Calculated properties

According to HSE06 on r²SCAN geometries, an O atom (bonded to 2 In and 2 Zn; 3.72 Å from the defect) at an O vacancy holding one H (charge -1; as H on metal; the missing O was bonded to 2 Ga and 2 Zn; nearest metals Zn at 2.0 Å, Ga at 2.0 Å, Zn at 2.0 Å, Ga at 2.4 Å and Zn at 3.3 Å) in am-InGaZnO4 (remark: such values missed their lab check; a learned potential made the glass; metals trap two of the electrons, and in HSE06 such forms are almost never as stable as charge +1) has a ¹⁷O C_Q of -2.16 MHz.